First-principles data

crystal & symmetry & case & functional & remark & result \\
\hline
the aqueous cleavage of the Si-Si bond of SiH-Si across the dimer of a nine-atom cage cut from Si(100) and capped with H (a cluster model of silicon) by F⁻ & - & 3 further explicit waters, etchant at 1 mol/L, associative path & r2SCAN-D4/SMD//B3LYP-D4 & this method missed its lab check; the change with temperature is unreliable & log10 of the reaction rate per bond in 1/s from the Eyring equation at 80 °C with 1 M etchant -0.5 \\
bare (110)-oriented molybdenum surface & - & C atom (bonded to 3 H and C) of intact adsorbed BuOH, adsorbate coverage of 0.89 per nm² & r2SCAN ΔSCF on r2SCAN+rVV10 geometries & not checked against measurements & initial-state part of the C 1s shift (relative to C bonded to 3 H and C in gaseous BuOH, after adding the adsorbate-free surface's work function) 1.16 eV \\
gaseous SiF3(StBu) & - & name: (tert-butanethiolato)trifluorosilane & ωB97M-V//ωB97X-D3(BJ) & - & weight of S-centered 3p orbitals in the vertical-ionization hole orbital 85 %; weight of C-centered 2p orbitals in the vertical-ionization hole orbital 5 %; root-mean-square radius of the orbital emptied on vertical ionisation 1.5 Å \\
gaseous InMe3(OH2) & - & name: aquatrimethylindium & ωB97M-V//ωB97X-D3(BJ) & - & positive-ion energy change on relaxing from the neutral's geometry -1.19 eV \\
hexagonal lanthanum(III) oxide & - & Rh replacing La (Rh_La) & DD-RSH-CAM & less sure for a partly filled d or f shell; r2SCAN misplaces the host's 4f levels; the host's gap may be too wide & (+2/+5) level relative to the valence band maximum 1.46 eV; (+2/+5) level's depth below the conduction band minimum 4.82 eV; (−1/0) level relative to the valence band maximum 2.79 eV; (−1/0) level's depth below the conduction band minimum 3.49 eV; (−2/−1) level relative to the valence band maximum 3.79 eV; (−2/−1) level's depth below the conduction band minimum 2.49 eV \\
gas-phase dissociation SiEt(OMe) → SiEt + OCH3 & - & - & PBE0-D3(BJ)//ωB97X-D3(BJ) & not checked against measurements & D_0 4.44 eV \\
O vacancy near the amorphous ZrO2/amorphous Al2O3 interface & - & layer: amorphous ZrO2, distance from interface 1: 5.7 Å, bonded atoms: 3 Zr & hybrid DFT (HSE06) & one site in one model; the glass itself may hold the carrier; a lower structure may be missing; this method missed its lab check; includes rebonding & energy of the vertical +1 → +2 charge transition level measured from the valence band edge of amorphous ZrO2 3.13 eV; ionic relaxation energy in charge state +2 after a vertical transition from charge state +1 1.09 eV; offset ΔQ of the potential energy minima in the configuration coordinate diagram, +2/+1 12.5 amu^½ Å \\
a-In–Ga–Zn–O with cation ratio In:Ga:Zn = 3:1:2 & - & In atom (bonded to 6 O at 2.18 to 2.30 Å), quenched structure 2, no defects & r2SCAN with semicore states & such values missed their lab check, which had only other elements; a learned potential made the glass & C_Q(¹¹⁵In) -84 MHz \\
Al-terminated CsCl-type RuAl(100) with one adsorbed H atom per cell & - & 142 Å² surface cell & r2SCAN + Boltzmann transport & this method missed its lab check on pure metals; a wider cell would probably scatter more & diffusivity of surface scattering, 1 - p (0 if perfectly specular) 0.033; resistivity increase due to surface scattering times film thickness, per surface, for thick films 0.27 μΩ cm nm; non-specular (diffuse) scattering cross section per defect 2.7 Å²; Δ(ρd) at 1 defect/nm², relative to the clean surface 0.23 μΩ cm nm \\
Ruddlesden-Popper Sr3Hf2O7 & - & (001) film at -2% biaxial strain, space group C2/c, the ideal Ruddlesden-Popper cell's axes a ≤ b, single domain at 0 K and fixed strain & r2SCAN+rVV10 with PBEsol's Born charges and ε∞ & not checked against measurements & mean static dielectric constant ε0 25.2; out-of-plane static κ 16.5; static dielectric constant ε0 in the a direction 29.5; static dielectric tensor component εbb 29.5; static permittivity εc 16.5 \\
dissociation of SiCl2I2* into SiClI2* and Cl* on the Si-terminated TiSi(210) surface (lattice parameters b < c < a) & - & - & harmonic transition-state theory on RPBE//rev-vdW-DF2 & an adsorbate has partly split; it probably has a faster way to split; no saddle was found on the path & log₁₀ of the forward rate constant kf (s⁻¹) at 200 °C 12.2; log₁₀ of the forward rate constant kf (s⁻¹) at 300 °C 12.5; log₁₀ of the forward rate constant kf (s⁻¹) at 400 °C 12.8 \\
HfO2(-111) (monoclinic, clean surface) & - & ordered monolayer of the thiol C12H23F3S (R-SH → RS* + H*, R = 12,12,12-trifluorododecyl, H* on a surface anion), coverage 4.58 molecules nm⁻², 2 per surface cell & optB88-vdW on rev-vdW-DF2 geometries & this kind of calculation missed its lab check; such changes were mostly too negative; protons moved, so the layer isn't quite the equation's product & WF shift vs. uncoated substrate (flat-band vacuum-level step) 1.71 eV \\
amorphous Al2O3 with 7.2×10¹⁴ OH/cm² & - & reaction O-H* + Mo(NtBu)2(NMe2)2 → O-Mo(NtBu)2(NMe2)* + HNMe2 (Mo(NtBu)2(NMe2)2 = bis(tert-butylimido)bis(dimethylamido)molybdenum) at a full inhibitor layer of (dimethylamino)trimethylsilane (bound by SiMe3(NMe2) + H* → SiC3H9* + C2H7N; 2.7 per nm²), less one molecule per cell,, surface cell area 1.11 nm², p = 10 Pa & transition-state theory on rev-vdW-DF2//r2SCAN+rVV10 & not checked against measurements; from a constrained structure, not a true saddle; one patch of a glass that a learned potential made; the slab has a lower form; the true top may be higher; with estimated vibrations & log10 of the reaction probability per surface collision at 250 °C -10.6 \\
titanium mononitride & No. 225 & B step (close-packed, with a triangular microfacet) on the N-ended (111) surface, unreconstructed single-layer step, vicinal (331) surface, terrace width 6.0 Å, most stable edge termination in PBEsol at mid-range chemical potentials, lowest-coordinated atom 3-fold N, deficit of 0.67 N atoms per period relative to bulk plus terraces & RPBE on rescaled PBEsol geometries & the same calculation in r2SCAN+rVV10 missed its lab check; the unreconstructed terrace may be unstable against steps & step energy per repeat unit at the midpoint of the pure-element chemical potential limits -335 meV; step energy per unit length at chemical potentials midway between the pure-element limits -110.7 meV/Å; titanium-rich step-edge formation energy per repeat (μ_Ti at its pure-element value) -1358 meV; nitrogen-rich step-edge formation energy per repeat (μ_N at its pure-element value) 688 meV \\
the gas-phase ion-pair formation e⁻ + Al(vinyl)3 → Al(vinyl)2⁺ + C2H3⁻ + e⁻ & - & - & PBE0-D3(BJ)//ωB97X-D3(BJ) & not checked against measurements & thermodynamic threshold (T = 0 K) 9.56 eV \\
the reaction W(CH2)(CH3)5* → W(CH3)5* + CH2* on Si-terminated tetragonal WSi2(112) & - & - & r2SCAN+rVV10//rev-vdW-DF2 & this method puts whole depositions too far uphill; the surface itself rearranges & reaction energy with each species adsorbed separately -0.62 eV \\
clean Ge(100)-p(2×2) with buckled dimers & - & one impact of a neutral 25 eV Ar atom, incident along the normal, on a line that passes 0.78 Å from Ge 3.0 Å below the top and 1.28 Å from Ge 4.4 Å below the top, slab at 0 K, depths below the host's highest atom, negative above it & r2SCAN molecular dynamics & one trajectory, not a mean & projectile kinetic energy at 1.2 fs 25.03 eV; projectile kinetic energy at 7.1 fs 25.01 eV; projectile kinetic energy at 13 fs 24.87 eV; projectile kinetic energy at 19 fs 24.29 eV; projectile kinetic energy at 25 fs 22.52 eV; projectile kinetic energy at 31.5 fs 18.28 eV \\
hafnium mononitride & No. 225 & randomly placed H atoms on N sites, defect-to-lattice-site ratio 12.0:100, corresponding to 24% of the nitrogen positions & r2SCAN on PBEsol geometries & - & Fermi-level DOS per atom 0.28 states/(eV atom) \\
W (110), bare & - & Mo(CO)6 adsorbed on a full inhibitor layer of methanethiol (bound by MeSH → CH3S* + ½ H2; 8.1 per nm²), A = 1.48 nm² per cell & transition-state theory on r2SCAN+rVV10 & not checked against measurements; with estimated vibrations & log10 k_des (k_des in s⁻¹) for desorption of the intact molecule at 150 °C 12.5 \\
(0001)-oriented wurtzite-type GaN between Hf(0001) electrodes at zero bias & - & 8 cation planes thick, hcp Hf strained to fit the film, single domain & RPBE on r2SCAN+rVV10 geometries & the same calculation in r2SCAN+rVV10 missed its lab check; an interface reacted; includes any change in the interface's bonding & ΔΦB for electrons (P away from electrode − P toward electrode) -1.16 eV \\
post-reaction complex of the ligand exchange NbCl5 + Al(C2H5)3 → Nb(C2H5)Cl4 + Al(C2H5)2Cl in the gas phase & - & multiplicity: singlet & ωB97M-V//ωB97X-D3(BJ) & not checked against measurements & ΔH_298 with respect to the isolated reactants -146.7 kJ mol⁻¹ \\
amorphous SiO2 with a methylated surface, used as a model of SiOCH, having 2.8 Si-CH3 and 1.4 OH per square nanometer & - & reaction O-H* + TiCl4 → O-TiCl3* + HCl, surface cell area 1.45 nm², p = 10 Pa & transition-state theory on rev-vdW-DF2//r2SCAN+rVV10 & this method missed its lab check on sticking probabilities; one patch of a glass that a learned potential made; the slab may have a lower form & log10(net TOF / s⁻¹) at 150 °C, without competing reactions -0.3; log10(net TOF / s⁻¹) at 250 °C, without competing reactions -0.3; log10(net TOF / s⁻¹) at 350 °C, without competing reactions -0.2; log10(net TOF / s⁻¹) at 450 °C, without competing reactions -0.2 \\
the gas-phase dissociation SiMe3(OMe)⁺ → SiMe3 + OCH3⁺ (rearranged) & - & - & ωB97M-V//ωB97X-D3(BJ) & not checked against measurements & energy change on dissociation at 0 K 3.04 eV \\
amorphous BN with sp² bonding & - & one Cl2 molecule, at rest in the lowest-energy site of one cell, centered 3.04 Å from the nearest atom of the pristine glass, shortest contact Cl–B 3.05 Å & r2SCAN+rVV10 & the glass is a bond-switching model; for the intact gas, which may also react with the glass & highest harmonic vibrational wavenumber of the guest in the rigid glass 500 cm⁻¹; 2nd highest harmonic frequency from the guest-only partial Hessian 150 cm⁻¹; 3rd highest guest harmonic frequency in the frozen-host approximation 140 cm⁻¹; 4th highest harmonic normal-mode frequency of the gas species with the glass network fixed 100 cm⁻¹; 5th highest harmonic normal-mode frequency of the gas species with the glass network fixed 60 cm⁻¹; 6th highest harmonic normal-mode frequency of the gas species with the glass network fixed 50 cm⁻¹ \\